HSE12s gives GaCd₂CuTe₄ (I4̄) a bulk modulus K of 45 GPa.

PBEsol predicts that AgScBaSe₃ (Cmcm) has an electron effective mass m* of 0.77 mₑ.

HSE06 gives M'-gadolinium tantalate (+2% biaxial (001) strain at constant perpendicular cell length) a largest on-site spin moment of 6.942 Bohr magnetons, an elastic strain energy of 9.771 meV atom⁻¹ and a half-trace of the in-plane stress tensor (compression negative) of 5.864 GPa.

r²SCAN gives HgZn3S4 (Amm2) a mass density of 5.174 g cm⁻³, a mean nearest-neighbor separation of 2.360 Å, a unit cell dimension a of 3.887 Å, a b-axis length of 7.819 Å, a c of 11.09 Å and a mean distance d_avg of the 4 nearest atoms from the S site of 2.395 Å.

MACE-MPA-0 (machine-learned potential) gives SnCu₄ (I4/m) a mean atomic volume of 14 Å³/atom.

PBEsol gives MoBa₃O₆ (C2/m) a S-wave velocity of the polycrystalline material of 1.902 km s⁻¹ and a Debye temperature (elastic) of 251.9 K.

EAM (force field) gives PdTa (P4/nmm) (uniaxial strain ∥ [100]: +0.8%) (remark: without LO-TO splitting) an ω_max(Γ) of 162 cm⁻¹.

EAM (force field) gives MoTa₄ (R3̄m) (remark: without LO-TO splitting) an ω_max(Γ) of 186 cm⁻¹.

PBEsol gives LiCdInSe3 (Cm) an electron effective mass m* of 0.14 mₑ.

PBEsol+SOC gives Bi₂CeAg₃ (P3̄m1) an electronic DOS in a window of about ±0.2 eV centered on the Fermi energy of 1.626 states/eV per atom, a largest on-site spin moment of 0.833 Bohr magnetons and a largest single-atom μ_orb (magnitude) of 0.993 Bohr magnetons.

r²SCAN gives Ir₂FeTa (I4̄m2) (remark: not the ground state) a min. optical phonon freq. at Γ (imag. as negative) of 117.1 cm⁻¹.

PBEsol gives Ti2Ru6B (Fm-3m) an electron-phonon resistivity at 300 K of 57 micro-ohm cm.

r²SCAN predicts that Pt2AuIn (P4/mmm) has an electronic DOS in a window of about ±0.2 eV centered on the Fermi energy of 0.175 states/eV per atom, an average vF of 5.494 10⁵ m/s, an arithmetic mean of the Voigt and Reuss shear moduli of 62.63 GPa, a Young's modulus E in the Hill approximation of 169.4 GPa, an elastic constant C11 of 254.7 GPa and an elastic constant C12 of 146.9 GPa.

HSE12 predicts that VAg₂BaS₄ (I222) has a mean atomic volume of 24 Å³/atom.

PET-OMat-S (machine-learned potential) gives WSi₂C₃ (Imm2) (uniaxial strain ∥ [001]: -0.75%) a mean atomic volume of 11 Å³/atom.

MACE-MPA-0 (machine-learned potential) gives zinc gallate (Imma) a formation energy per atom of -1.9 eV atom⁻¹.